- monoclinic Ba2IrRh3Ga10 [Cm, #8]: r²SCAN+SOC (remark: doubtful: it includes the strain energy of another functional's geometry) excess enthalpy over a mechanical mixture of Immm BaIr2Ga5 and Immm BaRh2Ga5 -0.310 meV/atom